First-principles data

When Sc substituting for Cu in chalcopyrite CuAlSe2 (I-42d) (1 in 8) is calculated with DFT (PBEsol), the substitution energy is 0.40 eV.

We ran EAM (force field) on Pd2Au2Cu(110) (C2/m) (d_slab = 14.1 Å) and found that its surface energy is 1.54 J/m².

We ran HISS on As substituting for P in Rh4SiP (R-3m) (1 in 4) and found that its density of states within about 0.4 eV of the Fermi level is 0.329 states/eV per atom.

We ran HSE06 hybrid DFT on Sc2InAl2N5 (I4mm) and found that its computed widest gap near the Fermi level is 1.830 eV and its computed gap between filled and empty levels is 1.830 eV.

We ran revTPSS on a neutral S antisite on the Se site (site 3 of 3) in Hf2Zr2S5Se3 (Pm) (periodic cell with 24 atoms) and found that its computed widest gap near the Fermi level is 0.547 eV and its computed gap between filled and empty levels is 0.547 eV.

When the (110) surface of Sr2SiO4 (P21/m) (7.7 Å film) is calculated with r2SCAN meta-GGA, the electron affinity is 0.74 eV.

We ran HSE06 hybrid DFT on TiVO4(110) (C2221) (d_slab = 13.8 Å) (remark: doubtful: it includes the strain energy of another functional's geometry) and found that its surface energy is 0.92 J/m².

When AgTeI(010) (C2/m) (d_slab = 4.2 Å) is calculated with r2SCAN meta-GGA, the ionization potential is 5.35 eV.

When Hf2Ru (P4/mmm) is calculated with r2SCAN meta-GGA, the lattice constant a is 3.235 Å, the lattice constant c is 10.65 Å, the density is 13.65 g/cm³, the mean distance to the nearest neighbour is 2.849 Å and the shortest distance between two atoms is 2.797 Å.

When CaCuAs (I41md) is calculated with MACE-MPA-0 (machine-learned potential), the lowest optical phonon at the zone centre (negative if imaginary) is 80.15 cm⁻¹.

We ran PET-MAD-S 1.6 (machine-learned potential) on Rh3Pt (I4/mmm) and found that its volume is 14.1 Å³ per atom.

We ran HSE06 hybrid DFT on RbHg2InTe4(010) (I222) (d_slab = 4.4 Å) and found that its electron affinity is 3.01 eV.